First-principles data

With r2SCAN, we obtain for diffusion of the pair of substitutional Mn and a vacancy on Al sites along the Σ5 (210)[001] symmetric tilt grain boundary in L12 Al3Sc (remark: not checked against measurements) a segregation energy from the same defect in bulk Al3Sc (negative if bound) of -1.48 eV.

With PBEsol, we obtain for diffusion of the pair of substitutional S and a vacancy on Al sites along the coincidence interface of Al3Sc(111) with Ti(0001) (1:4 coincidence cell, rotation angle 0°, Ti strained by -1.6% and -1.6%) (remark: the same calculation in r2SCAN missed its lab check; an idealized interface) a segregation energy from the same defect in bulk Al3Sc (negative if bound) of -0.84 eV.